Simulation summary

compound & symmetry & system & functional & remark & result \\
\hline
MgNi2Sn & Fm-3m & (001) top surface, current along [110], single crystal with fully diffuse surfaces & r²SCAN + a Boltzmann size-effect model & not checked against measurements; its bulk resistivity comes from a calculation that missed its lab check & thin-film resistivity at 295 K (5 nm thick) 19.6 μΩ cm; thin-film resistivity at 295 K (10 nm thick) 14.6 μΩ cm; thin-film resistivity at 295 K (20 nm thick) 11.6 μΩ cm \\
bare TiN(100) & - & reaction MoCl5 → MoCl4* + Cl* at a full inhibitor layer of trichloro(propyl)silane (bound by Si(nPr)Cl3 → SiC3H7Cl2* + Cl*; 1.7 per nm²), less one molecule per cell,, 1.78 nm² cell & optB88-vdW//r²SCAN+rVV10 & not checked against measurements; its electronic state is in doubt & reaction energy (from the separated reactants to the adsorbed products) -5.25 eV \\